{"compound": "splitting of the Si–Si linkage in SiHF2-SiH3 (a molecular model of silicon) by the combined action of HF and H3O⁺ in water", "system": "3 further explicit waters, etchant at 1 mol/L, its parts already together, associative path", "method": "LC-ωPBE-D3(BJ)/SMD//B3LYP-D4", "remark": "this method missed its lab check; the change with temperature is unreliable", "log10 of the pseudo-first-order Eyring rate constant per bond in s⁻¹ at 80 °C and 1 mol/L preassociated etchant": -7.8}
{"compound": "the aqueous cleavage of the Si-O bond of SiH2(GeH3)-OH (a cluster model of SiGe) by acid hydrolysis with H3O⁺", "system": "3 further explicit waters, etchant at 1 mol/L, associative path", "method": "r2SCAN-D4/SMD//B3LYP-D4", "remark": "this method missed its lab check; the change with temperature is unreliable; probably too high, as the hydronium must stay beside the bond", "log10 of the pseudo-first-order Eyring rate constant per bond in s⁻¹ at 80 °C and 1 mol/L etchant": 4.1, "log10 of the pseudo-first-order Eyring rate constant per bond in s⁻¹ at 160 °C and 1 mol/L etchant": 4.2}
{"compound": "Ge-Ge oxidation step for SiGe in aqueous H2O2 (cluster model: Ge(GeH3)(SiH3)(OH)-GeH3)", "system": "3 further explicit waters, etchant at 1 mol/L, one-step oxidation", "method": "LC-ωPBE-D3(BJ)/SMD//B3LYP-D4", "remark": "this method missed its lab check; the change with temperature is unreliable; a lower path may exist; ωB97M-V's barriers for Ge and SiGe are far above those from measured etch rates", "log10 of the pseudo-first-order Eyring rate constant per bond in s⁻¹ at 80 °C and 1 mol/L etchant": -14.1}
{"compound": "HF-assisted Si-O hydrolysis step in aqueous etching of SiO2 (modeled by the Si(OSiH3)3-OH cluster)", "system": "3 further explicit waters, etchant at 1 mol/L, associative path", "method": "r2SCAN-D4/SMD//B3LYP-D4", "remark": "this method missed its lab check; the change with temperature is unreliable", "log10 of the pseudo-first-order Eyring rate constant per bond in s⁻¹ at 80 °C and 1 mol/L etchant": 0.5}
{"compound": "HF-induced Hf–N bond rupture in the oxidized hafnium nitride surface model HfF3-NH2 under aqueous conditions", "system": "3 further explicit waters, etchant at 1 mol/L, a path on which the metal first binds the new group", "method": "LC-ωPBE-D3(BJ)/SMD//B3LYP-D4", "remark": "this method missed its lab check; the change with temperature is unreliable; the metal has fewer neighbors than in many solids, so may react far more easily than its film; the metal may hold too few waters; ωB97M-V's barriers on metals are below measured ones", "log10 of the pseudo-first-order Eyring rate constant per bond in s⁻¹ at 80 °C and 1 mol/L etchant": 5.1}
{"compound": "aqueous reaction HfF3-NHHf(OH)3 + F⁻ (Hf–N cleavage, cluster model of an oxidized Hf nitride surface)", "system": "3 further explicit waters, etchant at 1 mol/L, a path on which the metal first binds the new group", "method": "r2SCAN-D4/SMD//B3LYP-D4", "remark": "this method missed its lab check; the change with temperature is unreliable; the metal has fewer neighbors than in many solids, so may react far more easily than its film; the metal may hold too few waters; ωB97M-V's barriers on metals are below measured ones; forms with a further bridge, which can be much lower, were left out", "log10 of the pseudo-first-order Eyring rate constant per bond in s⁻¹ at 80 °C and 1 mol/L etchant": -0.4}
{"compound": "aqueous etching of the Hf-O bond in a Hf(OH)3-OTi(OH)3 cluster modelling doped or mixed HfO2 by HF assisted by H3O⁺", "system": "3 further explicit waters, etchant at 1 mol/L, its parts already together, a path on which the metal first binds the new group", "method": "r2SCAN-D4/SMD//B3LYP-D4", "remark": "this method missed its lab check; the metal has fewer neighbors than in many solids, so may react far more easily than its film; the metal may hold too few waters; ωB97M-V's barriers on metals are below measured ones; forms with a further bridge, which can be much lower, were left out", "log10 of the pseudo-first-order Eyring rate constant per bond in s⁻¹ at 25 °C and 1 mol/L preassociated etchant": 1.9}
{"compound": "HF2⁻-driven scission of the Ge–O bond of Ge(GeH3)2(OH)–OGeH3, a cluster model of native germanium oxide, in aqueous solution", "system": "3 further explicit waters, etchant at 1 mol/L, associative path", "method": "ωB97M-V/C-PCM//B3LYP-D4", "remark": "this method missed its lab check; the change with temperature is unreliable", "log10 of the pseudo-first-order Eyring rate constant per bond in s⁻¹ at 80 °C and 1 mol/L etchant": 3.5}
{"compound": "aqueous Si-Si bond oxidation by H2O2 with added NH3 in the SiHF2-SiH3 cluster used to model silicon", "system": "3 further explicit waters, etchant at 1 mol/L, its parts already together, multistep oxidation", "method": "ωB97M-V/C-PCM//B3LYP-D4", "remark": "this method missed its lab check; the change with temperature is unreliable", "log10 of the pseudo-first-order Eyring rate constant per bond in s⁻¹ at 80 °C and 1 mol/L preassociated etchant": 6.6}
{"compound": "H2O2 cleavage of the Ga-N bond in Ga(NH2)2(NH3)-NHGa(NH2)2(NH3), a cluster model of GaN, in aqueous solution, with the O-O bond of H2O2 left intact", "system": "3 further explicit waters, etchant at 1 mol/L, a path on which the metal first binds the new group", "method": "ωB97M-V/C-PCM//B3LYP-D4", "remark": "this method missed its lab check; the change with temperature is unreliable; the metal has fewer neighbors than in many solids, so may react far more easily than its film; the metal may hold too few waters; ωB97M-V's barriers on metals are below measured ones; forms with a further bridge, which can be much lower, were left out", "log10 of the pseudo-first-order Eyring rate constant per bond in s⁻¹ at 80 °C and 1 mol/L etchant": 7.2}